{"formula": "Rb2MnI6", "sg": "Fm-3m, #225", "xc": "optB86b-vdW", "largest local magnetic moment (spin contribution) [μB]": 3.284}